First-principles data

- Ti3ZrHf2N6 (space group C2/m, monoclinic): rev-vdW-DF2 (remark: doubtful: it includes the strain energy of another functional's geometry) energy of mixing from HfTiN2 and ZrTiN2 in the R-3m structure 0.638 meV/atom